Calculated properties

Rb2TcOF4 (Cmc21) by r2SCAN -> energy of formation -2.5 eV/atom
AgCuS (P21/m) by r2SCAN -> energy of formation -0.1 eV/atom
Li2CaPb (Fm-3m) by r2SCAN -> energy of formation -0.5 eV/atom
AlO(OH) (R3m) by HSE06+D3 -> energy of formation -2.4 eV/atom; vs lab value: AlO(OH) (boehmite, Cmcm): formation enthalpy = -985.3 kJ/mol, or -2.5531 eV/atom (298.15 K)
Na2Sr8Si3Bi2 (R-3m) by r2SCAN -> energy of formation -0.6 eV/atom
NaTaN2 (R-3m) by r²SCANh -> energy of formation -1.1 eV/atom
Sr2AlSbO6 (Fm-3m) by PBE -> energy of formation -2.5 eV/atom
Rb2TcCl6 (Fm-3m) by r²SCAN+rVV10 -> energy of formation -1.8 eV/atom
β-GeTe by r²SCAN+D4 -> energy of formation 0.0 eV/atom; vs lab value: GeTe (R3m): formation enthalpy = -7.8 kcal/mol (298 K)
CsNbB2O6 (Pmn21) by PBE -> energy of formation -2.5 eV/atom
Cs2Na3TlO4 (Ibam) by r2SCAN -> energy of formation -1.3 eV/atom
RbScHfO4 (P21/m) by HSE06 -> energy of formation -3.2 eV/atom
NaZnAuS2 (Pccm) by r²SCAN+rVV10 -> energy of formation -0.8 eV/atom
Li2CoOS (Pmma) by r2SCAN -> energy of formation -1.3 eV/atom
Sr2MnWO6 (P21/c) by PBE -> energy of formation -2.5 eV/atom
Li2MnFeO4 (P-1) by r²SCAN+U -> energy of formation -2.0 eV/atom